| Compound | Theory | r(P···H) of the scissile bond in the transition structure [Å] | Imaginary frequency of the transition state (magnitude, rigid slab) [cm⁻¹] | net atomic Bader charges summed over the adsorbate in the transition state [e] | ZPE(TS) − ZPE(reactant state) [eV] |
|---|---|---|---|---|---|
| the reaction PH3* → PH2* + H* on Co/Si-terminated CoSi2(110) | rev-vdW-DF2 | 1.46 | 514 | -0.01 | -0.05 |